Simulation summary

Formula	Space group	Case	Functional	Remark	Result
Ta4CN3	P2/m	-	LDA	doubtful: it includes the strain energy of another functional's geometry	ΔH_f -1.3 eV/atom
Mg4AsPN6	Cm	-	LDA	-	ΔH_f -1.0 eV/atom
Sc4InYN6	C2/m	-	SCAN+rVV10	-	calculated energy band gap 1.2 eV
PbBr3	C2/m	+3.38% shear strain between [100] and [010]	rVV10	-	energy relative to the unstrained structure 1.282 meV per atom; shear component of the stress tensor 0.356 GPa
Ga4NP2Sb	R3m	-	r2SCAN	-	calculated energy band gap 0.0 eV
In4PN2Sb	Pm	-	PET-OMAD-S (machine-learned potential)	-	polycrystalline transverse sound velocity 2.217 km/s; θ_D^el 267.0 K
HfNb3CN3	P3m1	on the lattice of HfZr3CN3	PBEsol	-	intrinsic resistivity at 300 K 46 μΩ cm
Sc2IrAg	Fm-3m	-	PBEsol	-	DOS near E_F (about ±0.2 eV) 0.604 states/eV per atom; Fermi-surface average of v_F 4.722 10⁵ m/s; Hill shear modulus 41.25 GPa; aggregate Young's modulus Y (VRH) 112.3 GPa; elastic constant C11 170.6 GPa; elastic constant C12 116.5 GPa